Computed values

When (1-ethyl-1,4-cyclohexadiene)(ethylbenzene)ruthenium adsorbed on a full inhibitor layer of pyridine (bound by pyridine → C5H4N* + ½ H2; 4.5 per nm²), less one molecule per cell, on clean TiN(100) (1.78 nm² supercell) is calculated with transition-state theory on optB88-vdW//r²SCAN+rVV10 (remark: not checked against measurements; its electronic state is in doubt; with estimated vibrations), the log10[k_des,mol (s⁻¹)] at 150 °C is 10.9 and the log10[k_des,mol (s⁻¹)] at 250 °C is 12.5.
When bis(tert-butylimido)bis(dimethylamido)molybdenum adsorbed on a full inhibitor layer of bis(dimethylamino)dimethylsilane (bound by SiMe2(NMe2)2 + H* → SiC4H12N* + C2H7N; 2.1 per nm²) on amorphous SiO2 with 4.1 OH per 100 Å² of surface (1.45 nm² supercell) is calculated with transition-state theory on r²SCAN+rVV10 (remark: not checked against measurements; one patch of a glass that a learned potential made; the slab has a lower form; with estimated vibrations), the log10[k_des,mol (s⁻¹)] at 150 °C is 11.6.